{"compound": "orthorhombic Ta2MnCu3Rb6Se4S8(0 0 1) slab", "space_group": "No. 70", "method": "DFT-r2SCAN", "ionization energy [eV]": 4.36}
{"compound": "SnNbO3F", "space_group": "Pna21", "system": "(100) surface", "method": "DFT-r2SCAN", "ionization energy [eV]": 6.30}
{"compound": "Y2FeSbO7", "space_group": "Imma", "system": "(010) surface", "method": "r2SCAN+U", "ionization energy [eV]": 5.53}
{"compound": "orthorhombic HfY2S5(0 0 1) slab", "space_group": "No. 62", "method": "r2SCAN+rVV10", "ionization energy [eV]": 6.44}
{"compound": "monoclinic InAgGeSe2S2(1 0 0) slab", "space_group": "No. 5", "method": "DFT-r2SCAN", "ionization energy [eV]": 6.31}
{"compound": "Zn(OH)Cl", "space_group": "Pbca", "system": "(001) surface", "method": "DFT-r2SCAN", "ionization energy [eV]": 6.90}
{"compound": "triclinic Mo3CaSe4(0 0 1) slab", "space_group": "No. 2", "method": "DFT-r2SCAN", "ionization energy [eV]": 3.29}
{"compound": "monoclinic Cu6Mg6Sr6Ba3As4P8(0 0 1) slab", "space_group": "No. 12", "method": "DFT-r2SCAN", "ionization energy [eV]": 2.94}